Computed values

Ba2Ti2Fe2As4O in Fmmm, S substituting for As (next to 4 Ti), 1 in 12 by r2SCAN+SOC → DOS within ~0.4 eV of EF 0.612 states/eV per atom
orthorhombic NiTi2O5(001) surface in Cmcm, 4.9 Å film by r2SCAN → net spin moment 0.25 μB per atom
trigonal ordered WS0.5SeTe0.5 in P3m1, neutral selenium vacancy defect (VSe) (site 1 of 2), 24-atom cell, from the pure elements by r2SCAN+rVV10 (remark: doubtful: it includes the strain energy of another functional's geometry) → E_f 3.12 eV
Ga7N2P2As3 in P1, neutral N-on-P antisite (site 1 of 2), 28-atom cell, from the pure elements by HSE06 (remark: doubtful: it includes the strain energy of another functional's geometry) → E_f 0.89 eV
rhombohedral IrCo7 in R-3m by PBEsol → incompressibility 242 GPa
trigonal CoAuCuSn3(10-10) surface in P-3m1, 10.6 Å film by r2SCAN → computed energy gap 0.00 eV
Mo3RuCo2Si3 in P3m1, (11-20) surface, 5.9 Å film by r2SCAN+rVV10 → DOS within ~0.2 eV of EF 0.659 states/eV per atom
langasite-type Pb3Mn3P2TeO14 by HSE06 (remark: not the ground state) → unit cell dimension a 8.572 Å, unit-cell edge length c 5.342 Å
tetragonal ordered Zr0.5Ti0.5CuSi2 in P4mm, neutral interstitial silicon (Si_i), 32-atom cell, from the pure elements by BLYP (remark: doubtful: it includes the strain energy of another functional's geometry) → E_f 2.28 eV
TiPd2Sn in I4/mmm by PBEsol → average volume per atom 16.2 Å^3/atom
MgPt2Ga2 in Pmmn by BEEF-vdW → DOS within ~0.4 eV of EF 0.346 states/eV per atom
AgCu2 in Cm, neutral Cu-on-Ag antisite (site 1 of 3), 36-atom cell by LDA → DOS within ~0.4 eV of EF 0.300 states/eV per atom
eta-carbide-type Ti3Cu3O, gallium atom occupying a copper lattice site (GaCu) (6-fold site), 1 in 12 by r2SCAN → unit cell dimension a 11.20 Å, doped-site bond distance d_avg, averaged over the 6 nearest neighbours 2.446 Å, change in average atomic volume 0.610 %
CrAlF6 in R-3, (11-20) surface, 7.4 Å film by r2SCAN → E_surf 1.09 J m-2
tetragonal BaRhAl6 in P4/mmm, neutral rhodium vacancy defect (VRh), 32-atom cell by rVV10 → DOS within ~0.4 eV of EF 0.368 states/eV per atom
hexagonal Hf6HgBiPb in P-6 by LDA (remark: doubtful: it includes the strain energy of another functional's geometry) → formation energy -0.13 eV per atom
Zr2Pt3S5Se5 in P3m1, neutral Zr vacancy (next to 6 S), 45-atom cell, from the pure elements by PET-MAD-S 1.6+D3(BJ) (machine-learned potential) → E_f 9.18 eV
Ta2Mo2C3 in C2/m, (001) surface, 10.4 Å film by PET-OMAD-S (machine-learned potential) → E_surf 2.28 J m-2
WPt12 in Im-3, (001) surface, 7.4 Å film by PBEsol → DOS within ~0.2 eV of EF 1.161 states/eV per atom
hexagonal TiPo(11-20) surface in P6_3/mmc, 5.6 Å film by HSE06 → DOS within ~0.4 eV of EF 0.471 states/eV per atom
orthorhombic ordered Hg0.4Zn0.6S in Imm2 by PET-OMat-S (machine-learned potential) → wavenumber of the lowest-lying optical phonon at the Brillouin zone centre (negative if imaginary) 24.50 cm^-1
Ba3RuN3 in P63/m by SOGGA → DOS within ~0.4 eV of EF 0.740 states/eV per atom
monoclinic Cs2KCdF6 in C2/m, neutral potassium-on-cesium antisite defect (KCs), 30-atom cell, from the pure elements by HSE06 (remark: doubtful: it includes the strain energy of another functional's geometry) → E_f 0.18 eV
tetragonal Ti2Co2Cu in P4/mbm by r2SCAN → unit cell dimension a 6.747 Å, unit-cell edge length c 2.846 Å, crystal density 7.106 g/cm3, mean nearest-neighbour (NN) spacing 2.426 Å, average distance d_avg from Ti to the 6 nearest atoms 2.448 Å